crystal	space group	system	method	remark	result
wurtzite AlN	P63mc	Ga on Al's site next to Hf on Al's site, in its lowest form at each charge	HSE06	its two charges lie on unlike sites or axes; not checked against measurements	defect level E(0/-1) − Ev, hydrostatic strain with ΔV/V₀ = -1.5% 5.115 eV; defect level E(0/-1) − Ev, hydrostatic strain with ΔV/V₀ = +1.5% 4.925 eV; Fermi level above EV at which the stable charge state changes between 0 and -1, with -2% biaxial strain in the (001) plane 5.329 eV; Fermi level above EV at which the stable charge state changes between 0 and -1, for the lowest-energy defect orientation at -1% strain under uniaxial stress along [100] 5.080 eV; Fermi level above EV at which the stable charge state changes between 0 and -1, for the lowest-energy defect orientation at +1% strain under uniaxial stress along [100] 4.950 eV
C	Fd-3m	S on C's site next to interstitial H, in its lowest form at each charge	HSE06	-	defect level E(0/-1) − Ev, hydrostatic strain with ΔV/V₀ = -1.5% 5.323 eV; defect level E(0/-1) − Ev, hydrostatic strain with ΔV/V₀ = +1.5% 5.241 eV; Fermi level above EV at which the stable charge state changes between 0 and -1, for the lowest-energy defect orientation at -1% strain under uniaxial stress along [110] 5.181 eV; Fermi level above EV at which the stable charge state changes between 0 and -1, for the lowest-energy defect orientation at +1% strain under uniaxial stress along [110] 5.084 eV
4H-SiC	P63mc	pair made of a vanadium-on-Si substitution and a P-on-C substitution, in its lowest form at each charge	HSE06	not checked against measurements	defect level E(+1/0) − Ev, hydrostatic strain with ΔV/V₀ = -1.5% 1.586 eV; defect level E(+1/0) − Ev, hydrostatic strain with ΔV/V₀ = +1.5% 1.503 eV; Fermi level above EV at which the stable charge state changes between +1 and 0, with -2% biaxial strain in the (001) plane 1.519 eV; Fermi level above EV at which the stable charge state changes between +1 and 0, with +2% biaxial strain in the (001) plane 1.382 eV; Fermi level above EV at which the stable charge state changes between +1 and 0, for the lowest-energy defect orientation at -1% strain under uniaxial stress along [100] 1.490 eV; Fermi level above EV at which the stable charge state changes between +1 and 0, for the lowest-energy defect orientation at +1% strain under uniaxial stress along [100] 1.495 eV
ordered Hf0.5Zr0.5O2	Pc	pair made of a W-on-Hf substitution and an Al-on-Zr substitution (W_{Hf}–Al_{Zr}), an ordered alloy, in its lowest form at each charge	HSE06	the supercell may bias an open shell's anisotropy; its two charges lie on unlike sites or axes; not checked against measurements	defect level E(+1/0) − Ev, hydrostatic strain with ΔV/V₀ = -1.5% 3.339 eV; Fermi level above EV at which the stable charge state changes between +1 and 0, with -2% biaxial strain in the (001) plane 3.268 eV; defect level E(+1/0) − Ev, uniaxially stressed along [100] to -1% strain 3.266 eV; defect level E(+1/0) − Ev, uniaxially stressed along [100] to +1% strain 3.455 eV
diamond-cubic Ge	Fd-3m	substitutional Rh impurity (Rh_{Ge}), in its lowest form at each charge	HSE06	the spin is unsure	defect level E(0/-1) − Ev, hydrostatic strain with ΔV/V₀ = -1.5% 0.462 eV; defect level E(0/-1) − Ev, hydrostatic strain with ΔV/V₀ = +1.5% 0.474 eV; ε(0/-1) − E_VBM at -2% (001) biaxial strain, lowest-energy orientation 0.278 eV; ε(0/-1) − E_VBM at +2% (001) biaxial strain, lowest-energy orientation 0.229 eV; Fermi level above EV at which the stable charge state changes between 0 and -1, for the lowest-energy defect orientation at -1% strain under uniaxial stress along [110] 0.375 eV; Fermi level above EV at which the stable charge state changes between 0 and -1, for the lowest-energy defect orientation at +1% strain under uniaxial stress along [110] 0.369 eV
monoclinic ZrO2	P21/c	Ca on Zr's site next to N on O's site, in its lowest form at each charge	HSE06	the supercell may bias an open shell's anisotropy; not checked against measurements	defect level E(+3/+2) − Ev, hydrostatic strain with ΔV/V₀ = -1.5% 1.115 eV; defect level E(+3/+2) − Ev, hydrostatic strain with ΔV/V₀ = +1.5% 1.275 eV; Fermi level above EV at which the stable charge state changes between +3 and +2, with -2% biaxial strain in the (001) plane 1.202 eV; Fermi level above EV at which the stable charge state changes between +3 and +2, with +2% biaxial strain in the (001) plane 1.289 eV; defect level E(+3/+2) − Ev, uniaxially stressed along [100] to -1% strain 1.207 eV; defect level E(+3/+2) − Ev, uniaxially stressed along [100] to +1% strain 1.163 eV
baddeleyite-type HfO2	-	pair made of a Nb-on-Hf substitution and a Ba-on-Hf substitution (Nb_{Hf}–Ba_{Hf}), in its lowest form at each charge	HSE06	the pair may not be bound; the supercell may bias an open shell's anisotropy; not checked against measurements	defect level E(-2/-3) − Ev, hydrostatic strain with ΔV/V₀ = -1.5% 5.135 eV; Fermi level above EV at which the stable charge state changes between -2 and -3, with +2% biaxial strain in the (001) plane 4.902 eV; defect level E(-2/-3) − Ev, uniaxially stressed along [100] to -1% strain 5.114 eV; defect level E(-2/-3) − Ev, uniaxially stressed along [100] to +1% strain 5.008 eV
c-BN	-	pair made of a Si-on-B substitution and an O-on-N substitution (Si_{B}–O_{N}), in its lowest form at each charge	HSE06	the pair may not be bound; not checked against measurements	defect level E(+2/0) − Ev, hydrostatic strain with ΔV/V₀ = -1.5% 3.973 eV; defect level E(+2/0) − Ev, hydrostatic strain with ΔV/V₀ = +1.5% 3.927 eV; ε(+2/0) − E_VBM at -2% (001) biaxial strain, lowest-energy orientation 3.647 eV; ε(+2/0) − E_VBM at +2% (001) biaxial strain, lowest-energy orientation 3.613 eV; Fermi level above EV at which the stable charge state changes between +2 and 0, for the lowest-energy defect orientation at -1% strain under uniaxial stress along [110] 3.820 eV; Fermi level above EV at which the stable charge state changes between +2 and 0, for the lowest-energy defect orientation at +1% strain under uniaxial stress along [110] 3.832 eV
α-Al2O3	R-3c	pair made of an Al vacancy and a C-on-Al substitution (V_{Al}–C_{Al}), in its lowest form at each charge	HSE06	the supercell may bias an open shell's anisotropy; not checked against measurements	defect level E(-1/-2) − Ev, hydrostatic strain with ΔV/V₀ = -1.5% 1.694 eV; defect level E(-1/-2) − Ev, hydrostatic strain with ΔV/V₀ = +1.5% 1.671 eV; Fermi level above EV at which the stable charge state changes between -1 and -2, with -2% biaxial strain in the (001) plane 1.702 eV; Fermi level above EV at which the stable charge state changes between -1 and -2, with +2% biaxial strain in the (001) plane 1.471 eV; Fermi level above EV at which the stable charge state changes between -1 and -2, for the lowest-energy defect orientation at -1% strain under uniaxial stress along [100] 1.714 eV; Fermi level above EV at which the stable charge state changes between -1 and -2, for the lowest-energy defect orientation at +1% strain under uniaxial stress along [100] 1.669 eV
zinc-blende InP	-	pair made of a P-on-In antisite and a Cd-on-In substitution (P_{In}–Cd_{In}), in its lowest form at each charge	HSE06	-	defect level E(+1/0) − Ev, hydrostatic strain with ΔV/V₀ = -1.5% 1.249 eV; defect level E(+1/0) − Ev, hydrostatic strain with ΔV/V₀ = +1.5% 1.198 eV; ε(+1/0) − E_VBM at -2% (001) biaxial strain, lowest-energy orientation 1.163 eV; ε(+1/0) − E_VBM at +2% (001) biaxial strain, lowest-energy orientation 1.060 eV; Fermi level above EV at which the stable charge state changes between +1 and 0, for the lowest-energy defect orientation at -1% strain under uniaxial stress along [110] 1.151 eV; Fermi level above EV at which the stable charge state changes between +1 and 0, for the lowest-energy defect orientation at +1% strain under uniaxial stress along [110] 1.157 eV
3C-GaP	-	pair made of a Ga vacancy and a Te-on-P substitution (V_{Ga}–Te_{P}), in its lowest form at each charge	HSE06	the spin is unsure; not checked against measurements	defect level E(0/-1) − Ev, hydrostatic strain with ΔV/V₀ = -1.5% 0.532 eV; defect level E(0/-1) − Ev, hydrostatic strain with ΔV/V₀ = +1.5% 0.581 eV; ε(0/-1) − E_VBM at +2% (001) biaxial strain, lowest-energy orientation 0.500 eV; Fermi level above EV at which the stable charge state changes between 0 and -1, for the lowest-energy defect orientation at -1% strain under uniaxial stress along [110] 0.472 eV; Fermi level above EV at which the stable charge state changes between 0 and -1, for the lowest-energy defect orientation at +1% strain under uniaxial stress along [110] 0.527 eV
Si2N2O	Cmc21	pair made of an O vacancy and a N-on-O antisite (V_{O}–N_{O}), in its lowest form at each charge	HSE06	the supercell may bias an open shell's anisotropy; not checked against measurements	defect level E(0/-1) − Ev, hydrostatic strain with ΔV/V₀ = -1.5% 2.089 eV; Fermi level above EV at which the stable charge state changes between 0 and -1, with -2% biaxial strain in the (001) plane 2.158 eV; defect level E(0/-1) − Ev, uniaxially stressed along [100] to -1% strain 2.134 eV
wurtzite GaN	P63mc	pair made of a F interstitial and a Ca-on-Ga substitution (F_{i}–Ca_{Ga}), in its lowest form at each charge	HSE06	not checked against measurements	defect level E(-1/-2) − Ev, hydrostatic strain with ΔV/V₀ = -1.5% 1.362 eV; defect level E(-1/-2) − Ev, hydrostatic strain with ΔV/V₀ = +1.5% 1.315 eV; Fermi level above EV at which the stable charge state changes between -1 and -2, with -2% biaxial strain in the (001) plane 1.331 eV; Fermi level above EV at which the stable charge state changes between -1 and -2, with +2% biaxial strain in the (001) plane 1.204 eV; Fermi level above EV at which the stable charge state changes between -1 and -2, for the lowest-energy defect orientation at -1% strain under uniaxial stress along [100] 1.296 eV; Fermi level above EV at which the stable charge state changes between -1 and -2, for the lowest-energy defect orientation at +1% strain under uniaxial stress along [100] 1.310 eV
β-Ga2O3	C2/m	F on O's site next to Fe on Ga's site, in its lowest form at each charge	HSE06	the supercell may bias an open shell's anisotropy; not checked against measurements	defect level E(+1/0) − Ev, hydrostatic strain with ΔV/V₀ = -1.5% 3.053 eV; defect level E(+1/0) − Ev, hydrostatic strain with ΔV/V₀ = +1.5% 2.972 eV; Fermi level above EV at which the stable charge state changes between +1 and 0, with -2% biaxial strain in the (001) plane 3.117 eV; Fermi level above EV at which the stable charge state changes between +1 and 0, with +2% biaxial strain in the (001) plane 2.803 eV; defect level E(+1/0) − Ev, uniaxially stressed along [100] to -1% strain 3.027 eV; defect level E(+1/0) − Ev, uniaxially stressed along [100] to +1% strain 2.996 eV
cuprite Cu2O	-	pair made of a Cl-on-O substitution and a Cl-on-O substitution (Cl_{O}–Cl_{O}), in its lowest form at each charge	HSE06	the supercell may bias an open shell's anisotropy; not checked against measurements	defect level E(0/-1) − Ev, hydrostatic strain with ΔV/V₀ = -1.5% 1.278 eV; defect level E(0/-1) − Ev, hydrostatic strain with ΔV/V₀ = +1.5% 1.290 eV; ε(0/-1) − E_VBM at -2% (001) biaxial strain, lowest-energy orientation 1.208 eV; ε(0/-1) − E_VBM at +2% (001) biaxial strain, lowest-energy orientation 1.186 eV; Fermi level above EV at which the stable charge state changes between 0 and -1, for the lowest-energy defect orientation at -1% strain under uniaxial stress along [110] 1.255 eV; Fermi level above EV at which the stable charge state changes between 0 and -1, for the lowest-energy defect orientation at +1% strain under uniaxial stress along [110] 1.267 eV
zinc-blende GaAs	F-43m	Ga on As's site next to N on As's site, in its lowest form at each charge	HSE06	the spin is unsure	defect level E(0/-1) − Ev, hydrostatic strain with ΔV/V₀ = -1.5% 0.500 eV; defect level E(0/-1) − Ev, hydrostatic strain with ΔV/V₀ = +1.5% 0.508 eV; ε(0/-1) − E_VBM at -2% (001) biaxial strain, lowest-energy orientation 0.424 eV; ε(0/-1) − E_VBM at +2% (001) biaxial strain, lowest-energy orientation 0.328 eV; Fermi level above EV at which the stable charge state changes between 0 and -1, for the lowest-energy defect orientation at -1% strain under uniaxial stress along [110] 0.436 eV; Fermi level above EV at which the stable charge state changes between 0 and -1, for the lowest-energy defect orientation at +1% strain under uniaxial stress along [110] 0.478 eV
rutile SnO2	P42/mnm	Cd on Sn's site, in its lowest form at each charge	HSE06	the supercell may bias an open shell's anisotropy; not checked against measurements	defect level E(-1/-2) − Ev, hydrostatic strain with ΔV/V₀ = -1.5% 1.415 eV; defect level E(-1/-2) − Ev, hydrostatic strain with ΔV/V₀ = +1.5% 1.263 eV; Fermi level above EV at which the stable charge state changes between -1 and -2, with -2% biaxial strain in the (001) plane 1.557 eV; Fermi level above EV at which the stable charge state changes between -1 and -2, with +2% biaxial strain in the (001) plane 1.296 eV; defect level E(-1/-2) − Ev, uniaxially stressed along [100] to -1% strain 1.345 eV; defect level E(-1/-2) − Ev, uniaxially stressed along [100] to +1% strain 1.319 eV
cubic Y2O3	Ia-3	Ca on Y's site next to Si on Y's site, in its lowest form at each charge	HSE06	the pair may not be bound; its two charges lie on unlike sites or axes; not checked against measurements	defect level E(0/-2) − Ev, hydrostatic strain with ΔV/V₀ = -1.5% 5.106 eV; defect level E(0/-2) − Ev, hydrostatic strain with ΔV/V₀ = +1.5% 4.915 eV; ε(0/-2) − E_VBM at -2% (001) biaxial strain, lowest-energy orientation 5.141 eV; ε(0/-2) − E_VBM at +2% (001) biaxial strain, lowest-energy orientation 4.866 eV; Fermi level above EV at which the stable charge state changes between 0 and -2, for the lowest-energy defect orientation at -1% strain under uniaxial stress along [110] 5.000 eV; Fermi level above EV at which the stable charge state changes between 0 and -2, for the lowest-energy defect orientation at +1% strain under uniaxial stress along [110] 4.958 eV
rhombohedral LaAlO3	R-3c	pair made of a H interstitial and a Sr-on-La substitution (H_{i}–Sr_{La}), in its lowest form at each charge	HSE06	rough, as the host's stress is far from linear; the supercell may bias an open shell's anisotropy; depends on the cell's size; not checked against measurements	defect level E(+1/0) − Ev, hydrostatic strain with ΔV/V₀ = -1.5% 0.120 eV; defect level E(+1/0) − Ev, hydrostatic strain with ΔV/V₀ = +1.5% 0.168 eV
zircon (ZrSiO4)	-	pair made of a N-on-O substitution and a N-on-O substitution (N_{O}–N_{O}), in its lowest form at each charge	HSE06	the pair may not be bound; its two charges lie on unlike sites or axes; not checked against measurements	defect level E(0/-2) − Ev, hydrostatic strain with ΔV/V₀ = -1.5% 3.450 eV; defect level E(0/-2) − Ev, hydrostatic strain with ΔV/V₀ = +1.5% 3.325 eV; Fermi level above EV at which the stable charge state changes between 0 and -2, with -2% biaxial strain in the (001) plane 3.527 eV; Fermi level above EV at which the stable charge state changes between 0 and -2, with +2% biaxial strain in the (001) plane 3.260 eV; Fermi level above EV at which the stable charge state changes between 0 and -2, for the lowest-energy defect orientation at -1% strain under uniaxial stress along [100] 3.431 eV; Fermi level above EV at which the stable charge state changes between 0 and -2, for the lowest-energy defect orientation at +1% strain under uniaxial stress along [100] 3.367 eV
HfSiO4	I41/amd	La on Hf's site next to N on O's site, in its lowest form at each charge	HSE06	the pair may not be bound; the supercell may bias an open shell's anisotropy; not checked against measurements	defect level E(0/-1) − Ev, hydrostatic strain with ΔV/V₀ = -1.5% 2.084 eV; defect level E(0/-1) − Ev, hydrostatic strain with ΔV/V₀ = +1.5% 2.079 eV; Fermi level above EV at which the stable charge state changes between 0 and -1, with -2% biaxial strain in the (001) plane 2.055 eV; Fermi level above EV at which the stable charge state changes between 0 and -1, with +2% biaxial strain in the (001) plane 2.097 eV; Fermi level above EV at which the stable charge state changes between 0 and -1, for the lowest-energy defect orientation at -1% strain under uniaxial stress along [100] 2.090 eV; Fermi level above EV at which the stable charge state changes between 0 and -1, for the lowest-energy defect orientation at +1% strain under uniaxial stress along [100] 2.102 eV
bixbyite In2O3	Ia-3	Ga on In's site next to a vacancy of In, in its lowest form at each charge	HSE06	its two charges lie on unlike sites or axes; not checked against measurements	defect level E(-1/-3) − Ev, hydrostatic strain with ΔV/V₀ = -1.5% 2.328 eV; ε(-1/-3) − E_VBM at -2% (001) biaxial strain, lowest-energy orientation 2.383 eV; ε(-1/-3) − E_VBM at +2% (001) biaxial strain, lowest-energy orientation 2.148 eV; Fermi level above EV at which the stable charge state changes between -1 and -3, for the lowest-energy defect orientation at -1% strain under uniaxial stress along [110] 2.286 eV; Fermi level above EV at which the stable charge state changes between -1 and -3, for the lowest-energy defect orientation at +1% strain under uniaxial stress along [110] 2.223 eV